With r²SCAN+U+rVV10, we obtain for CoRb2CsCl5 (I4/mcm) a mean net atomic charge of Cs from Bader analysis of 0.87 e, a mean net atomic charge of Rb from Bader analysis of 0.86 e, a mean net atomic charge of Co from Bader analysis of 1.20 e and a mean net atomic charge of Cl from Bader analysis of -0.76 e.
With r2SCAN, we obtain for CuScAs2 (P4/nmm) a mean net atomic charge of Sc from Bader analysis of 1.62 e, a mean net atomic charge of Cu from Bader analysis of 0.11 e and a mean net atomic charge of As from Bader analysis of -0.87 e.
With r2SCAN, we obtain for Ni4LaSi4 (I4/m) a mean net atomic charge of La from Bader analysis of 1.52 e, a mean net atomic charge of Ni from Bader analysis of -0.75 e and a mean net atomic charge of Si from Bader analysis of 0.37 e.
With r²SCAN+rVV10, we obtain for Fr2LiCmI6 (Fm-3m) a mean net atomic charge of Fr from Bader analysis of 0.85 e, a mean net atomic charge of Li from Bader analysis of 0.91 e, a Bader partial charge averaged over Cm sites of 1.78 e and a mean net atomic charge of I from Bader analysis of -0.73 e.
Calculations on AgSbOSe (P4/nmm) with r2SCAN yield a mean net atomic charge of Ag from Bader analysis of 0.27 e, a mean net atomic charge of Sb from Bader analysis of 1.73 e, a mean net atomic charge of O from Bader analysis of -1.27 e and a mean net atomic charge of Se from Bader analysis of -0.74 e.
With r²SCAN+rVV10, we obtain for Ag2NaK3As2 (Pm) a mean net atomic charge of K from Bader analysis of 0.74 e, a mean net atomic charge of Na from Bader analysis of 0.81 e, a mean net atomic charge of Ag from Bader analysis of -0.26 e and a mean net atomic charge of As from Bader analysis of -1.25 e.
Calculations on Zr5Ge3O (P63/mcm) with r2SCAN yield a mean net atomic charge of Zr from Bader analysis of 1.35 e, a mean net atomic charge of Ge from Bader analysis of -1.76 e and a mean net atomic charge of O from Bader analysis of -1.45 e.
Calculations on CuMoTi2 (P4/mmm) with r2SCAN yield a mean net atomic charge of Ti from Bader analysis of 1.15 e, a mean net atomic charge of Mo from Bader analysis of -1.17 e and a mean net atomic charge of Cu from Bader analysis of -1.13 e.
With r2SCAN, we obtain for AlZnZr (P-6m2) a mean net atomic charge of Zr from Bader analysis of 1.23 e, a mean net atomic charge of Zn from Bader analysis of -1.55 e and a mean net atomic charge of Al from Bader analysis of 0.33 e.
With r2SCAN, we obtain for Na3GaS3 (P21/c) a mean net atomic charge of Na from Bader analysis of 0.86 e, a mean net atomic charge of Ga from Bader analysis of 1.26 e and a mean net atomic charge of S from Bader analysis of -1.28 e.
With r2SCAN, we obtain for sørensenite (Na4Be2SnSi6O18·2H2O) a mean net atomic charge of Na from Bader analysis of 0.90 e, a mean net atomic charge of Be from Bader analysis of 1.76 e, a mean net atomic charge of Sn from Bader analysis of 2.69 e, a mean net atomic charge of H from Bader analysis of 0.62 e, a mean net atomic charge of Si from Bader analysis of 3.34 e and a mean net atomic charge of O from Bader analysis of -1.62 e.
With r2SCAN, we obtain for Ba4Pd3Ga (Pmm2) a mean net atomic charge of Ba from Bader analysis of 1.12 e, a mean net atomic charge of Pd from Bader analysis of -1.24 e and a mean net atomic charge of Ga from Bader analysis of -0.77 e.
With r2SCAN, we obtain for Sn2Ni4MgY (R-3m) a mean net atomic charge of Y from Bader analysis of 1.66 e, a mean net atomic charge of Mg from Bader analysis of 1.59 e, a mean net atomic charge of Ni from Bader analysis of -0.74 e and a mean net atomic charge of Sn from Bader analysis of -0.14 e.
Calculations on K3SbSe4 (R3c) with r²SCAN+rVV10 yield a mean net atomic charge of K from Bader analysis of 0.81 e, a mean net atomic charge of Sb from Bader analysis of 1.18 e and a mean net atomic charge of Se from Bader analysis of -0.90 e.
With r2SCAN, we obtain for AgAu2Ge (P4/mmm) a mean net atomic charge of Au from Bader analysis of -0.34 e, a mean net atomic charge of Ag from Bader analysis of 0.23 e and a mean net atomic charge of Ge from Bader analysis of 0.45 e.
With r2SCAN, we obtain for ordered Sc1.5In0.5N (P63/mmc) a mean net atomic charge of Sc from Bader analysis of 1.68 e, a mean net atomic charge of In from Bader analysis of -1.12 e and a mean net atomic charge of N from Bader analysis of -1.96 e.
Calculations on AuY5Se4 (I4/m) with r2SCAN yield a mean net atomic charge of Y from Bader analysis of 1.75 e, a mean net atomic charge of Au from Bader analysis of -2.43 e and a mean net atomic charge of Se from Bader analysis of -1.58 e.
Calculations on ScPd2Ge (Cmcm) with r2SCAN yield a mean net atomic charge of Sc from Bader analysis of 1.65 e, a mean net atomic charge of Pd from Bader analysis of -0.80 e and a mean net atomic charge of Ge from Bader analysis of -0.06 e.
With r2SCAN, we obtain for MnCa2As2 (Ibam) a mean net atomic charge of Ca from Bader analysis of 1.43 e, a mean net atomic charge of Mn from Bader analysis of 0.66 e and a mean net atomic charge of As from Bader analysis of -1.76 e.
With r²SCAN+U+rVV10, we obtain for Fe2Cs3Cl9 (P63/mmc) a mean net atomic charge of Cs from Bader analysis of 0.88 e, a mean net atomic charge of Fe from Bader analysis of 1.67 e and a mean net atomic charge of Cl from Bader analysis of -0.66 e.
Calculations on Mg2SmH7 (P41212) with r2SCAN yield a mean net atomic charge of Sm from Bader analysis of 1.89 e, a mean net atomic charge of Mg from Bader analysis of 1.69 e and a mean net atomic charge of H from Bader analysis of -0.75 e.
Calculations on Al3PtBa (I4mm) with r2SCAN yield a mean net atomic charge of Ba from Bader analysis of 1.19 e, a mean net atomic charge of Pt from Bader analysis of -3.00 e and a mean net atomic charge of Al from Bader analysis of 0.60 e.
Calculations on Ga2V8C3N3 (P-3m1) with r2SCAN yield a mean net atomic charge of V from Bader analysis of 1.43 e, a mean net atomic charge of Ga from Bader analysis of -0.65 e, a mean net atomic charge of C from Bader analysis of -1.67 e and a mean net atomic charge of N from Bader analysis of -1.70 e.
Calculations on Ce2Ni5Zn2 (R-3m) with r2SCAN yield a mean net atomic charge of Ce from Bader analysis of 1.24 e, a mean net atomic charge of Ni from Bader analysis of -0.43 e and a mean net atomic charge of Zn from Bader analysis of -0.17 e.